Simulation summary

HSE06 hybrid DFT predicts that Se1 Si1 (Pnma) has a theoretical minimum vertical gap between the valence and conduction bands of 0.85 eV.

r2SCAN meta-GGA gives As2 Ba1 Ge1 O8 (C2/m) a theoretical minimum vertical gap between the valence and conduction bands of 3.93 eV.

r2SCAN meta-GGA predicts that Cd1 Cu2 Ge1 Te4 (I-42m) has a theoretical minimum vertical gap between the valence and conduction bands of 0.16 eV and a theoretical band gap with SOC of 0.00 eV.

HSE06 hybrid DFT predicts that Be3 Te4 Zn1 (I-42m) has a theoretical minimum vertical gap between the valence and conduction bands of 2.76 eV and a theoretical band gap with SOC of 2.45 eV.